HSE06 ΔSCF on r2SCAN+rVV10 geometries run on a-Si3N4 terminated by F (4.3 nm⁻²) and NH (4.3 nm⁻²), C atom (bonded to 3 H and C) of intact adsorbed EtOH, adsorbed at an areal density of 0.86/nm² (remark: not checked against measurements; one small patch, and a learned potential made the glass; the surface is metastable, as it has a lower form) finished: ΔBE(C 1s) relative to the C bonded to 3 H and C in gaseous C2H5OH = 0.05 eV
PBEsol ΔSCF on r2SCAN+rVV10 geometries run on HfO2(-111) (monoclinic, clean surface), C atom (in C5H7O2; bonded to O and 2 C; one of 2 alike) of reacted acetylacetone (enol) (split into C5H7O2 (on Hf) and H (on O)), adsorbed at an areal density of 0.76/nm² (remark: not checked against measurements; other products may be lower; less sure, as electrons probably drifted into a level that the hole pulls down) finished: ΔEB(C 1s) relative to C bonded to O and 2 C in the free Hacac molecule, C–O 1.25 Å, C–C 1.43–1.50 Å = -0.58 eV
RPBE ΔSCF on r2SCAN+rVV10 geometries run on pristine Mo(110), C atom (bonded to 2 F, and to 3 Mo of the surface) of intact adsorbed CF2, adsorbed at an areal density of 0.89/nm² (remark: not checked against measurements; at best metastable, as a reacted form is lower) finished: shift in C 1s core ionisation energy (binding energy plus adsorbate-free surface work function) relative to carbon attached to 2 F in CF2 gas = -6.83 eV
RPBE ΔSCF on r2SCAN+rVV10 geometries run on Ru(0001) with one fcc-bound H atom per top-layer Ru atom, C atom (bonded to 2 H, C and Si) of intact adsorbed (3-aminopropyl)triethoxysilane, adsorbed at an areal density of 0.63/nm² (remark: not checked against measurements; at best metastable, as a reacted form is lower; the hole is probably overscreened in this small cell) finished: core-level C 1s binding-energy shift (relative to C bonded to 2 H, C and Si in gaseous APTES, after adding the adsorbate-free surface's work function) = 0.06 eV
r2SCAN ΔSCF on r2SCAN+rVV10 geometries run on hydroxylated (0001) surface of hexagonal La2O3 with 10.0 OH groups per nm², C atom (in C4H12N2Zr; bonded to 3 H and N; one of 4 alike) of the adsorbed product of the step O-H* + O-Zr(NMe2)3* → (O)2Zr(NMe2)2* + HNMe2 (earlier: Zr(NMe2)4 binds at O-H and loses NMe2 as HNMe2), adsorbed at an areal density of 0.83/nm² (remark: not checked against measurements; one of several forms of this termination; the surface is metastable, as it has a lower form; the product may have lower forms; a little less sure, as it converged slowly) finished: C 1s core-level binding-energy shift relative to C bonded to 3 H and N in gaseous Zr(NMe2)4, averaged over 8 such atoms = -1.74 eV, screening part of the C 1s XPS binding-energy shift relative to C bonded to 3 H and one N in gas-phase TDMAZ, averaged over 8 such atoms = -0.89 eV
PBEsol ΔSCF on r2SCAN+rVV10 geometries run on pristine Rh(111), C atom (bonded to 3 H and Si; one of 3 alike) of intact adsorbed SiMe3(OH), adsorbed at an areal density of 1.01/nm² (remark: not checked against measurements) finished: core-level C 1s binding-energy shift (relative to C bonded to 3 H and Si in gaseous SiMe3(OH), after adding the adsorbate-free surface's work function) = -0.82 eV
PBEsol ΔSCF on r2SCAN+rVV10 geometries run on pristine Ta(110), C atom (in C5H12AlO; bonded to 3 H and C, and to Ta of the surface) of reacted AlMe2(OiPr) (split into C5H12AlO (on Ta) and H (on Ta)), adsorbed at an areal density of 0.81/nm² (remark: not checked against measurements; other products may be lower) finished: core-level C 1s binding-energy shift (relative to C bonded to 3 H and C in gaseous AlMe2(OiPr), after adding the adsorbate-free surface's work function) = -0.75 eV
PBEsol ΔSCF on r2SCAN+rVV10 geometries run on hydroxylated α-cristobalite SiO2(101) (single silanols, 4.9 OH/nm²), C atom (in C10H16, which has no bond to the surface; bonded to H and 3 C) of reacted Sr(C5Me5)2 (split into C10H15Sr (on O) and C10H16 (with H from the slab, with no bond to the surface)), adsorbed at an areal density of 0.61/nm² (remark: not checked against measurements; other products may be lower) finished: core-level C 1s binding-energy shift (relative to C bonded to 3 C and Sr in gaseous Sr(C5Me5)2) = 1.17 eV
r2SCAN ΔSCF on r2SCAN+rVV10 geometries run on pristine Al(111), C atom (bonded to 3 H and Al; one of 2 alike) of intact adsorbed AlMe2(OiPr), adsorbed at an areal density of 0.91/nm² (remark: not checked against measurements) finished: ΔBE (C 1s, adsorbate-free surface WF added) vs. C bonded to 3 H and Al in the gas-phase DMAI monomer, AlMe2(OiPr) = -2.00 eV, initial-state part of the C 1s shift (relative to C bonded to 3 H and Al in gaseous AlMe2(OiPr), after adding the adsorbate-free surface's work function) = 0.14 eV, final-state (screening) part of the C 1s shift (relative to C bonded to 3 H and Al in gaseous AlMe2(OiPr), after adding the adsorbate-free surface's work function) = -2.14 eV
r2SCAN ΔSCF on r2SCAN+rVV10 geometries run on pristine Co(0001), C atom (bonded to 3 H, and to 2 Co of the surface) of intact adsorbed AlMe2Cl, adsorbed at an areal density of 1.19/nm² (remark: not checked against measurements; partly dissociated, with a bond stretched by over 18%; at best metastable, as a reacted form is lower) finished: vacuum-referenced C 1s BE shift (adsorbate-free substrate's work function added) from the vapor-phase Me2AlCl value for C with bonds to 3 H and Al = -0.92 eV, initial-state part of the C 1s shift (relative to C bonded to 3 H and Al in gaseous AlMe2Cl, after adding the adsorbate-free surface's work function) = 2.28 eV, final-state (screening) part of the C 1s shift (relative to C bonded to 3 H and Al in gaseous AlMe2Cl, after adding the adsorbate-free surface's work function) = -3.20 eV
HSE06 ΔSCF on r2SCAN+rVV10 geometries run on AlN(0001), with NH2 on three in four of the top Al atoms and NH3 on the rest, C atom (in CO2; bonded to 2 O, and to N of the surface) of reacted CO2 (turned into CH2NO2 (with NH2 from the slab, on Al)), coverage 1.00 per nm² (remark: not checked against measurements; the slab has an unscreened polarization field; other products may be lower; less sure, as electrons probably drifted into a level that the hole pulls down) finished: XPS chemical shift of C 1s vs. C bonded to 2 O in CO2(g) = -4.20 eV
PBEsol ΔSCF on r2SCAN geometries run on 4H-carborundum, Pt_Si, 4H polytype, charge +2, on the Si site with 4 C at 1.89 to 1.90 Å, atom: C with 3 Si at 1.91 to 1.92 Å and 1 Pt at 2.00 Å, 2.0 Å from the defect (remark: such values missed their lab check; less sure, as charge may have moved towards the hole) finished: C 1s core-level shift relative to the same site in the perfect crystal = 1.62 eV, C 1s BE shift referenced to the mean over C sites in the pristine host = 1.64 eV
HSE06 ΔSCF on r2SCAN+rVV10 geometries run on bare Ge(100), with buckled dimers (p(2×2)), C atom (bonded to 3 H and Si; one of 6 alike) of intact adsorbed SiMe3(NHSiMe3), coverage 0.78 per nm² (remark: not checked against measurements) finished: core-level C 1s binding-energy shift (relative to C bonded to 3 H and Si in gaseous SiMe3(NHSiMe3)) = -0.17 eV
r2SCAN ΔSCF on r2SCAN+rVV10 geometries run on pristine Ni(111), C atom (in C6H18N3Ti; bonded to 3 H and N; one of 6 alike) of the adsorbed product of the step Ti(NMe2)4 → Ti(NMe2)3* + NMe2*, adsorbed at an areal density of 1.20/nm² (remark: not checked against measurements; the product may have lower forms; the hole is probably overscreened in this small cell; a charge-transfer final state, so the main line may lie higher) finished: core-level C 1s binding-energy shift (relative to C bonded to 3 H and N in gaseous Ti(NMe2)4, a mean over 8 such atoms, after adding the adsorbate-free surface's work function) = 0.18 eV, final-state (screening) part of the C 1s shift (relative to C bonded to 3 H and N in gaseous Ti(NMe2)4, a mean over 8 such atoms, after adding the adsorbate-free surface's work function) = -1.40 eV
r2SCAN ΔSCF on r2SCAN+rVV10 geometries run on bare Si(100), with buckled dimers (p(2×2)), C atom (in C5H7O; bonded to 3 H and C; one of 2 alike) of reacted acetylacetone (enol) (split into C5H7O (on Si) and OH (on Si)), coverage 0.85 per nm² (remark: not checked against measurements; other products may be lower; less sure, as electrons probably drifted into a level that the hole pulls down) finished: ΔBE(C 1s) relative to the C bonded to 3 H and C in gaseous acacH, average of 2 such atoms = -0.88 eV, final-state (screening) part of the C 1s shift (relative to C bonded to 3 H and C in gaseous Hacac, a mean over 2 such atoms) = -2.07 eV
r2SCAN ΔSCF run on zinc-blende indium monophosphide, nearest-neighbor C_P–C_P pair, charge +2, atom: C with 1 C at 1.26 Å and 3 In at 2.35 to 2.53 Å, part of the defect (remark: such values missed their lab check; one k-point can split like atoms by about 0.3 eV) finished: C 1s core-level shift with respect to C_P in the -1 charge state = 2.03 eV, initial-state contribution to the C 1s core-level shift relative to substitutional C on the P site in charge state -1 = 1.08 eV, final-state component of the C 1s CLS (vs. C_P with q = -1) = 0.95 eV
RPBE ΔSCF on r2SCAN+rVV10 geometries run on pristine C54 TiSi2(001), C atom (bonded to H, C and 2 Co, and to Ti of the surface) of intact adsorbed dicobalt hexacarbonyl tert-butylacetylene, adsorbed at an areal density of 0.64/nm² (remark: not checked against measurements; the thin slab distorts; the surface is metastable, as it has a lower form; partly dissociated, with a bond stretched by over 18%) finished: core-level C 1s binding-energy shift (relative to C bonded to H, C and 2 Co in gaseous CCTBA, after adding the adsorbate-free surface's work function) = -2.86 eV
HSE06 ΔSCF on r2SCAN+rVV10 geometries run on OH-terminated anatase TiO2(001) (4.7 terminal OH nm⁻²), C atom (in C4H10AlO; bonded to 3 H and Al) of the adsorbed product of the step O-H* + AlMe2(OiPr) → O-AlMe(OiPr)* + CH4, adsorbed at an areal density of 0.78/nm² (remark: not checked against measurements; the real surface's full reconstruction is left out; the product may have lower forms) finished: C 1s BE shift from the gas-phase DMAI value for C with bonds to 3 H and Al = -0.94 eV
HSE06 ΔSCF on r2SCAN+rVV10 geometries run on amorphous InGaZnO4 bearing 6.9 OH groups per square nanometer, C atom (in C4H13N2OZr; bonded to 3 H and N; one of 4 alike) of the adsorbed product of the step O-Zr(NMe2)3* + H2O → O-Zr(NMe2)2(OH)* + HNMe2 (earlier: Zr(NMe2)4 binds at O-H and loses NMe2 as HNMe2), adsorbed at an areal density of 0.86/nm² (remark: not checked against measurements; one small patch, and a learned potential made the glass; the surface is metastable, as it has a lower form; the product may have lower forms) finished: C 1s core-level binding-energy shift relative to C bonded to 3 H and N in gaseous Zr(NMe2)4, averaged over 8 such atoms = -0.28 eV
PBEsol ΔSCF on r2SCAN+rVV10 geometries run on GaN(0001), with NH2 on three in four of the top Ga atoms and NH3 on the rest, C atom (in C2H3O2, which has no bond to the surface; bonded to 2 O and C) of reacted acetic acid (split into C2H3O2 (with no bond to the surface) and H (on N)), coverage 0.95 per nm² (remark: not checked against measurements; the slab has an unscreened polarization field; other products may be lower) finished: chemical shift ΔEb of the carbon 1s binding energy relative to carbon bonded to 2 oxygen atoms and to carbon in AcOH vapour = -3.43 eV
RPBE ΔSCF on r2SCAN+rVV10 geometries run on bare (010) surface of NiSi (space group Pnma, b < a and b < c), C atom (bonded to 3 H and N; one of 6 alike) of intact adsorbed ZrCp(NMe2)3, adsorbed at an areal density of 0.44/nm² (remark: not checked against measurements; the thin slab distorts; the surface is metastable, as it has a lower form; partly dissociated, with a bond stretched by over 18%; a charge-transfer final state, so the main line may lie higher) finished: C 1s XPS chemical shift vs. C bonded to 3 H and N in gas-phase CpZr[N(CH3)2]3 (adsorbate-free surface work function added) = -0.11 eV
PBEsol ΔSCF on HSE06 geometries run on polar-face SiO2/4H-SiC interface model 3, C atom (bonded to 1 H at 1.10 Å and 3 Si at 1.92 to 1.97 Å; bonded to the added H; 3.8 Å into the 4H-SiC from the interface at the Si face (0001) of 4H-SiC) at interstitial H (charge +1; 4.5 Å into the 4H-SiC from the interface at the Si face (0001) of 4H-SiC) in a stack (remark: atoms' shifts narrowly missed their lab check; one small model of the interface) finished: C 1s binding energy shift with respect to the average in the interior of defect-free 4H-SiC = 1.48 eV, initial-state contribution to the C 1s core-level shift relative to the mean line position inside defect-free 4H-SiC = 1.47 eV, C 1s binding energy shift due to final-state effects, relative to the average inside the 4H-SiC with the defect absent = 0.01 eV
r2SCAN ΔSCF on r2SCAN+rVV10 geometries run on bare Cu2O(111) surface, C atom (in C5H8N2; bonded to 2 N, and to O of the surface) of reacted 1,3-dimethylimidazol-2-ylidene (turned into C5H8N2O (with O from the slab, with no bond to the surface)), adsorbed at an areal density of 0.81/nm² (remark: not checked against measurements; another termination may be more stable; the surface is metastable, as it has a lower form; includes a rearrangement of the slab; other products may be lower; less sure, as electrons probably drifted into a level that the hole pulls down) finished: core-level C 1s binding-energy shift relative to C bonded to 2 N in gaseous IMe = 3.59 eV, final-state (screening) part of the C 1s shift (relative to C bonded to 2 N in gaseous IMe) = -1.33 eV
PBEsol ΔSCF on r2SCAN+rVV10 geometries run on pristine W(110), C atom (in C4H10AlO; bonded to 3 H and C; one of 2 alike) of the adsorbed product of the step AlMe2(OiPr) → AlMe(OiPr)* + Me*, adsorbed at an areal density of 0.88/nm² (remark: not checked against measurements; the product may have lower forms) finished: core-level C 1s binding-energy shift (relative to C bonded to 3 H and C in gaseous AlMe2(OiPr), after adding the adsorbate-free surface's work function) = -0.47 eV